Simulation summary

| Formula | Space group | System | Method | Remark | Result |
|---|---|---|---|---|---|
| Sn₂CGe | #160 | (112̄0) surface plane, film 7.8 angstroms in thickness | DFT (LDA) | doubtful: the gap is so narrow that the bands may be crossed or inverted | calculated smallest direct gap 0.289 eV |
| In₃PSb₂ | #44 | (010) surface plane, film 6.7 angstroms in thickness | SevenNet-0 (machine-learned potential) | - | surface energy 0.29 J/m2 |
| YAl3N4 | C2/m | (100) surface, 9.9 Å film | HSE06@PBE | - | calculated smallest direct gap 2.395 eV |
| Na6SbBi | P-6m2 | (11-20) surface, 10.9 Å film | PBE+D3 | doubtful: it includes the strain energy of another functional's geometry | surface energy 0.49 J/m2 |